First-principles data

Compound & Symmetry & Theory & Result \\
\hline
Rb2BaU2S7 & I4/mmm & r²SCAN+rVV10 & nearest neighbours (U–S) 2.45 Å; nearest neighbours (Rb–S) 3.32 Å; nearest neighbours (Ba–S) 3.50 Å \\
AuY$_{6}$Se$_{5}$ & C2/m, #12 & r²SCAN & nearest neighbours (Y–Au) 2.83 Å; nearest neighbours (Y–Se) 2.90 Å \\
CuBiLaBaO$_{5}$ & P4mm, #99 & r²SCAN & nearest neighbours (Cu–O) 2.01 Å; nearest neighbours (Bi–O) 2.26 Å; nearest neighbours (La–O) 2.48 Å; nearest neighbours (Ba–O) 2.82 Å \\
SrRhZn2Ga & P4/mmm & r²SCAN & nearest neighbours (Rh–Ga) 2.36 Å; nearest neighbours (Rh–Zn) 2.41 Å; nearest neighbours (Sr–Zn) 3.37 Å \\
ScY$_{3}$K$_{4}$Se$_{8}$ & R$\bar{3}$m, #166 & r²SCAN+rVV10 & nearest neighbours (Sc–Se) 2.77 Å; nearest neighbours (Y–Se) 2.86 Å; nearest neighbours (K–Se) 3.24 Å \\
Na9Co2O7 & Pca21 & r²SCAN+U & nearest neighbours (Co–O) 1.81 Å; nearest neighbours (Na–O) 2.23 Å \\
PtRuMoTa & Pmmm, #47 & r²SCAN & nearest neighbours (Mo–Ru) 2.77 Å; nearest neighbours (Ta–Pt) 2.77 Å \\
Sr2CaS3 & P-3m1 & r²SCAN+rVV10 & nearest neighbours (Ca–S) 2.88 Å; nearest neighbours (Sr–S) 2.99 Å \\
Ir$_{4}$CoFe & Cmc2$_{1}$, #36 & r²SCAN & nearest neighbours (Co–Ir) 2.59 Å; nearest neighbours (Fe–Ir) 2.59 Å; nearest neighbours (Ir–Ir) 2.64 Å \\
Nd2Ti4O11 & C2/c & r²SCAN & nearest neighbours (Ti–O) 1.75 Å; nearest neighbours (Nd–O) 2.37 Å \\
Ni$_{2}$LaSr & Amm2, #38 & r²SCAN & nearest neighbours (Ni–Ni) 2.40 Å; nearest neighbours (La–Ni) 2.78 Å; nearest neighbours (Sr–Ni) 3.17 Å \\
Fe$_{2}$Mo$_{2}$Y & I4/mmm, #139 & r²SCAN & nearest neighbours (Mo–Fe) 2.41 Å; nearest neighbours (Y–Fe) 3.18 Å \\
Ru$_{3}$V$_{2}$Mg & P4/mmm, #123 & r²SCAN & nearest neighbours (V–Ru) 2.49 Å; nearest neighbours (Mg–Ru) 2.76 Å \\
NpAcBa$_{2}$O$_{6}$ & P2$_{1}$/c, #14 & r²SCAN+U & nearest neighbours (Np–O) 2.14 Å; nearest neighbours (Ac–O) 2.49 Å; nearest neighbours (Ba–O) 2.65 Å \\
TiTl$_{2}$LiCl$_{6}$ & C2/m, #12 & r²SCAN+U+rVV10 & nearest neighbours (Ti–Cl) 2.42 Å; nearest neighbours (Li–Cl) 2.49 Å; nearest neighbours (Tl–Cl) 3.31 Å \\
C$_{30}$H$_{22}$Cl$_{2}$N$_{2}$O$_{4}$Pt & P$\bar{1}$, #2 & r²SCAN+rVV10 & nearest neighbours (N–H) 1.02 Å; nearest neighbours (H–C) 1.08 Å; nearest neighbours (C–O) 1.24 Å; nearest neighbours (C–C) 1.37 Å; nearest neighbours (N–Pt) 2.07 Å; nearest neighbours (Pt–Cl) 2.30 Å \\